Calculations on monoclinic Tl5Cd2Te5 (C2/m, monoclinic) (element: Tl) with r2SCAN yield an average screening-induced shift of the thallium 4f7/2 level of 0.44 eV.